the scandium tungsten oxide Sc2WO5 (P21/c) was studied in r2SCAN, where its formation energy equals -3.15 eV per atom.